Simulation summary

PbO (P6_3mc, No. 186) / DFT (LDA) / total energy with respect to the P4/nmm structure: 211.3 meV/atom
HfZrAg (I4mm, No. 107) / RPA@r2SCAN / total energy with respect to the P4/nmm structure: -9.28 meV/atom